According to PBEsol ΔSCF on r2SCAN+rVV10 geometries, a Cl atom (bonded to Si; Cl-Si 2.03 Å; one of 2 alike) of intact adsorbed Si2Cl6 on bare, unpassivated (001) surface of the monoclinic polymorph of HfO2 (adsorbate coverage of 0.95 per nm²) (remark: not checked against measurements; the surface is metastable, as it has a lower form; at best metastable, as a reacted form is lower) has a Cl 2p3/2 binding energy minus that of Cl bonded to Si in gaseous Si2Cl6 of -1.54 eV.
At the optB88-vdW on rev-vdW-DF2 geometries level, an ordered monolayer of C6H6O (R-OH → RO* + ½ H2, R = phenyl) on bare Ru(0001) surface (surface density 4.54 molecules per nm², 2 in each cell) (remark: this kind of calculation missed its lab check; such changes were mostly too negative; noisy by about 0.05 eV) shows a work function difference (coated minus uncoated) of -1.29 eV.